First-principles data

## baddeleyite-type HfO2, carbon on the oxygen site next to tungsten on the hafnium site, charge -2, spin 1, on the O site with 4 Hf at a mean 2.20 Å, about C1 symmetry, nucleus: Hf with 6 O at 2.08 to 2.27 Å and 1 C at 2.16 Å, 3.26 Å from the atom with the most spin
HSE06 results
spin density integrated over the atom's Voronoi cell: 0.024 electrons
spin-up minus spin-down s occupation in the atom's PAW sphere: 0.001 electrons
d contribution to the site's PAW-sphere spin magnetisation: 0.020 electrons

## 4H-SiC (space group P6_3mc, no. 186), carbon-on-silicon antisite next to a silicon-on-carbon antisite, 4H polytype, charge +1, spin 1/2, on the hexagonal site of C and the quasi-cubic site of Si, about Cs symmetry, nucleus: Si with 3 C at 1.85 to 1.87 Å and 1 Si at 2.26 Å, 2.26 Å from the atom with the most spin, mean of 2 alike
DD-PBE0 on HSE06 geometries results
spin density integrated over the atom's Voronoi cell: 0.094 electrons

## AlN, yttrium on the aluminum site next to zirconium on the aluminum site, charge 0, spin 1/2, about Cs symmetry, nucleus: Al with 4 N at 1.86 to 1.90 Å, 3.21 Å from the atom with the most spin, mean of 2 alike
HSE06 results
spin density integrated over the atom's Voronoi cell: 0.007 electrons
spin-up minus spin-down s occupation in the atom's PAW sphere: 0.002 electrons
atomic p spin population ρp (PAW sphere): 0.002 electrons

## cubic diamond (C), substitutional magnesium next to substitutional silicon, charge +1, spin 1/2, about Cs symmetry, nucleus: C with 3 C at 1.47 to 1.66 Å and 1 Mg at 1.82 Å, 2.97 Å from the atom with the most spin, mean of 2 alike
r2SCAN on HSE06 geometries results
remark: probably depends on the cell's size
spin density integrated over the atom's Voronoi cell: 0.036 electrons

## ordered Hf0.5Zr0.5O2 (space group Pc, no. 7), lanthanum on the zirconium site next to strontium on the hafnium site, polar orthorhombic phase, Hf and Zr in alternate (001) planes, charge 0, spin 1/2, about C1 symmetry, nucleus: Hf with 7 O at 2.06 to 2.23 Å, 3.19 Å from the atom with the most spin
HSE06 results
remark: the defect's images may have set the spin's place
spin density integrated over the atom's Voronoi cell: -0.006 electrons
d contribution to the site's PAW-sphere spin magnetisation: -0.007 electrons

## diamond-cubic Ge (space group Fd-3m), Sn on Ge's site next to interstitial H, at the measured lattice, charge 0, spin 1/2, about C3v symmetry, nucleus: Ge with 3 Ge at 2.43 to 2.45 Å and 1 Sn at 2.60 Å, 2.6 Å from the atom with the most spin, mean of 3 alike
DD-PBE0 on HSE06 geometries results
remark: this charge is never the stable one; sensitive to the k-mesh
spin density integrated over the atom's Voronoi cell: 0.033 electrons

## hexagonal La2O3 (space group P-3m1), Co on La's site, charge +2, spin 3, about Cs symmetry, nucleus: La with 7 O at 2.32 to 2.69 Å, 5.98 Å from the atom with the most spin
HSE06 results
remark: a lower, rearranged state exists
spin density integrated over the atom's Voronoi cell: 0.013 electrons
spin-up minus spin-down s occupation in the atom's PAW sphere: 0.001 electrons
atomic p spin population ρp (PAW sphere): 0.011 electrons
d contribution to the site's PAW-sphere spin magnetisation: -0.002 electrons
Nf↑ − Nf↓ in the atom's PAW sphere: 0.003 electrons

## hafnon (HfSiO4), vanadium on the hafnium site, charge -2, spin 3/2, about C2v symmetry, nucleus: V with 6 O at 2.12 to 2.22 Å, part of the defect and with the most spin
HSE06 results
spin density integrated over the atom's Voronoi cell: 2.732 electrons
spin-up minus spin-down s occupation in the atom's PAW sphere: 0.012 electrons
atomic p spin population ρp (PAW sphere): 0.013 electrons
d contribution to the site's PAW-sphere spin magnetisation: 2.662 electrons

## beta-Ga2O3 (space group C2/m), Ca on Ga's site next to Li on Ga's site, charge -2, spin 1/2, on the Ga site with 4 O at a mean 1.84 Å and the Ga site with 6 O at a mean 2.00 Å, about C1 symmetry, nucleus: Ga with 4 O at 1.78 to 1.89 Å, 3.01 Å from the atom with the most spin
r2SCAN on HSE06 geometries results
spin density integrated over the atom's Voronoi cell: -0.002 electrons

## monoclinic ZrO2 (space group P2_1/c, no. 14), lanthanum on the zirconium site next to yttrium on the zirconium site, charge -1, spin 1/2, about C1 symmetry, nucleus: La with 7 O at 2.26 to 2.45 Å, part of the defect, 2.31 Å from the atom with the most spin
DD-PBE0 on HSE06 geometries results
remark: this charge is never the stable one
spin density integrated over the atom's Voronoi cell: 0.032 electrons

## Si, rhodium at an interstitial site, charge +1, spin 1, about Td symmetry, nucleus: Si with 4 Si at 2.35 to 2.36 Å, 4.54 Å from the atom with the most spin, mean of 12 alike
PBEsol on HSE06 geometries results
remark: not a gapped ground state in this method
spin density integrated over the atom's Voronoi cell: 0.017 electrons

## rutile TiO2, osmium on the titanium site, charge +1, spin 3/2, about D2h symmetry, nucleus: Ti with 6 O at 1.89 to 2.01 Å, 3.02 Å from the atom with the most spin, mean of 2 alike
DD-PBE0 on HSE06 geometries results
spin density integrated over the atom's Voronoi cell: 0.010 electrons

## GaAs, arsenic-on-gallium antisite next to a missing gallium atom, charge 0, spin 1/2, about C1 symmetry, nucleus: Ga with 4 As at 2.43 to 2.52 Å, 2.43 Å from the atom with the most spin
HSE06 results
remark: probably depends on the cell's size
spin density integrated over the atom's Voronoi cell: 0.017 electrons
spin-up minus spin-down s occupation in the atom's PAW sphere: -0.003 electrons
atomic p spin population ρp (PAW sphere): 0.006 electrons
d contribution to the site's PAW-sphere spin magnetisation: 0.008 electrons

## α-quartz SiO2 (space group P3221), Mg on Si's site next to interstitial Li, charge 0, spin 1/2, about C1 symmetry, nucleus: Si with 4 O at 1.60 to 1.63 Å, 3.32 Å from the atom with the most spin
HSE06 results
spin density integrated over the atom's Voronoi cell: 0.000 electrons

## wurtzite GaN (space group P63mc), Cd on Ga's site next to Cd on Ga's site, charge +1, spin 3/2, about C1 symmetry, nucleus: Cd with 4 N at 2.11 to 2.19 Å, part of the defect, 2.14 Å from the atom with the most spin
DD-PBE0 on HSE06 geometries results
spin density integrated over the atom's Voronoi cell: 0.067 electrons

## cubic Y2O3 (space group Ia-3), N on O's site next to a vacancy of O, charge 0, spin 1/2, about C1 symmetry, nucleus: Y with 4 O at 2.19 to 2.38 Å and 1 N at 2.20 Å, 3.71 Å from the atom with the most spin
PBEsol on HSE06 geometries results
spin density integrated over the atom's Voronoi cell: 0.114 electrons